* Ti₃ZrGe₂ (I4mm, tetragonal), (112) slab: r2SCAN surface energy σ 1.69 J m-2
* TlBr2 (Pnna): strained cells' stresses (r2SCAN+rVV10) longitudinal modulus used as AMSET input 24 GPa
* InZn₃CuS₅ (C222₁, orthorhombic), temperature: 300: Boltzmann equation in the hybrid HSE06 direction-averaged lattice thermal conductivity κ_lat at 300 K from the HSE06 phonon BTE 12.20 W m⁻¹ K⁻¹, κL along the lowest-κ direction at 300 K (HSE06, BTE) 10.74 W m⁻¹ K⁻¹, anisotropy factor κ_lat(max)/κ_lat(min) at T = 300 K from the BTE with the HSE06 hybrid functional 1.24, average frequency-normalised phonon broadening at 300 K at the HSE06 level 1.9 %
* BeCu₂SiS₄ (I4̄, tetragonal): HSE06 computed minimum direct band gap 2.99 eV
* Pb₂Sc₂Ca₂O (I4/mmm, tetragonal): Boltzmann equation in the hybrid HSE06 κC/(κP + κC) at 300 K (phonon BTE, HSE06) 4.13 %, average frequency-normalised phonon broadening at 300 K at the HSE06 level 2.6 %
* LaHfSbO6 (P312): HSE06 computed minimum direct band gap 5.23 eV
* OsRa₃O₇ (P4/mbm, tetragonal): r2SCAN bulk elastic modulus 77 GPa
* Cr₂CoMgBa₂F₁₄ (C2/c, monoclinic): r2SCAN+U shear modulus 23 GPa, Young's modulus (Y) 62 GPa
* AlDyO₃ perovskite: r2SCAN+rVV10 shear modulus 129 GPa, Young's modulus (Y) 323 GPa
* AlP (Cmcm, orthorhombic): r2SCAN magnetization M 0.00 μB/atom
* Cu₂BaGeS₄ (P3₁21, trigonal): r2SCAN ΔEf -0.97 eV/atom
* GaO (Imm2, orthorhombic): r2SCANh atomic volume 15.2 Å3/atom
* BiHg2I2 (P21/c): HSE06 with spin-orbit coupling offset of the lowest direct bandgap above the fundamental bandgap (HSE06 hybrid functional with spin–orbit interaction) 0.06 eV, spin–orbit lowering of the HSE06 gap Eg 0.45 eV
* In₄Co₂Mn (P4/mmm, tetragonal): r2SCAN largest atomic magnetic moment 3.70 μ_B, magnetisation μ0M 0.00 T, abs(P(EF)) 0.00 %, energetic preference for ferromagnetism over the lowest-lying alternative ordering -76 meV per magnetic atom
* Au₂Pd₂Ca₇ (Imm2, orthorhombic): r2SCAN magnetization M 0.00 μB/atom
* HfTa3Ga2 (Fmm2): r2SCAN magnetization M 0.00 μB/atom
* CdDyCsTe₃ (Cmcm, orthorhombic): HSE06 (remark: 4f levels left out) computed E_gap 2.19 eV
* Sb4Te2Se (R-3m): r2SCAN+D4, with independent particles k_film(248 nm) 2.24, film refractive index at 248 nm 0.82
* Ti6GeC4As (P-6m2): r2SCAN bulk elastic modulus 193 GPa
* AlPrO₃ (R3̄c, rhombohedral), (011̄8) slab: r2SCAN surface energy σ 1.72 J m-2
* YPd2In (P63/mmc), (11-23) surface: r2SCAN surface energy σ 1.35 J m-2
* Mn₂Ge₃O₈ (C2/m, monoclinic): r2SCAN+U Debye-averaged speed of sound 3.46 km s⁻¹, highest acoustic velocity v_max over all propagation directions 7.95 km s⁻¹, min. single-crystal sound speed (all directions) 2.02 km s⁻¹, polycrystalline acoustic impedance 36.2 MRayl, minimum lattice thermal conductivity at 300 K (Cahill model) 1.22 W m⁻¹ K⁻¹
* TiVW2 (Immm), (015) surface: r2SCAN surface energy σ 2.97 J m-2
* WScO₄ (Cmmm, orthorhombic): Boltzmann equation in r2SCAN+U coherence fraction κC/κL at 300 K (r2SCAN+U, BTE) 2.00 %, average phonon linewidth-to-frequency ratio at 300 K from the Boltzmann transport equation with r2SCAN+U 1.60 %
* MgCu₂La₂O₆ (I4/mmm, tetragonal): r2SCAN+U ΔEf -2.45 eV/atom
* Zn2Al3CrO8 (R-3m): Boltzmann equation in r2SCAN+U (remark: without scattering by spins) ratio of κph along the most conductive direction to that along the least conductive (300 K, Boltzmann equation, r²SCAN+U) 1.15, κ_lat along the lowest-conductivity axis (T = 300 K, BTE, r²SCAN+U) 30.24 W m⁻¹ K⁻¹, average lattice thermal conductivity at 300 K (r2SCAN+U) 31.72 W m⁻¹ K⁻¹
* Hf₇Ca₂O₁₆ (R3̄, rhombohedral), temperature: 300, grain: 20: Boltzmann equation in PET-MAD, on a structure that the potential relaxed and DFT didn't average phonon thermal conductivity at 300 K from Boltzmann transport with an ML potential 5.50 W m⁻¹ K⁻¹, lattice thermal conductivity along the most conductive direction at 300 K from the Boltzmann transport equation with a machine-learned potential 5.69 W m⁻¹ K⁻¹, κL along the lowest-κ direction at 300 K (MLIP, BTE) 5.11 W m⁻¹ K⁻¹, ratio of largest to smallest principal lattice thermal conductivity at 300 K from the phonon Boltzmann equation with a machine-learnt potential 1.11, directionally averaged lattice thermal conductivity κL of the isotopically pure crystal at 300 K from the phonon BTE with an ML potential 5.51 W m⁻¹ K⁻¹, mean ratio of phonon linewidth to phonon frequency at 300 K from the Boltzmann equation with MLIP force constants 2.34 %
* Ga₄Sc₄O₁₁ (P1, triclinic): r2SCAN ρ 5.25 g/cc, E_compound − E_competing phases 174 meV atom⁻¹, cohesive energy 5.87 eV/atom
* Fe8Al2Ge (C2/m), (40-3) surface: r2SCAN surface energy σ 2.05 J m-2
* V₂GdO₄ (Pnma, orthorhombic), (100) slab: r2SCAN surface energy σ 1.61 J m-2
* HgBe2Se3 (Cc): HSE06 computed E_gap 2.57 eV
* P2-CoNaO₂: HSE06 computed E_gap 4.06 eV